Computed values

PBEsol on HSE06 geometries gives the Sc_Al-Zr_Al complex in 2H-aluminum nitride (charge 0, spin 1/2, about C1 symmetry, nucleus: Sc with 4 N at 2.05 to 2.10 Å, part of the defect, 3.02 Å from the atom with the most spin) (remark: not checked against measurements; the sign means little, as η is near 1) a quadrupole coupling eQVzz/h of ⁴⁵Sc of 14.0 MHz.